| Compound | System | Theory | Remark | Result |
|---|---|---|---|---|
| hydroxylated monoclinic ZrO2(-111), with 4.5 bridging OH per nm² | surface Zr atom (bonded to 6 O, and to N of the adsorbate; 1.1 Å below the adsorbate-free surface's top heavy atom) beside the adsorbed product of the step O-H* + Ta(NtBu)(NEt2)3 → O-Ta(NtBu)(NEt2)2* + HNEt2, coverage 0.75 per nm² | HSE06 ΔSCF on r2SCAN+rVV10 geometries | its lab check passed, but had no case like this; the product may have lower forms; less sure for a transition metal in a compound | Zr 3d5/2 BE shift from the substrate signal 0.02 eV |
| amorphous GeSe | reaction Ge-Se + HF → Ge-F + H-Se of one molecule with one Ge-Se bond, lowest found in a search over such bonds | rev-vdW-DF2 on r2SCAN+rVV10 geometries | barely checked against measurements; a learned potential made the glass; probably about 0.2 eV too low, to judge by coupled cluster on molecules; the attacked bond doesn't fully break | ΔE‡ (relative to the separated gas molecule and glass) 0.04 eV |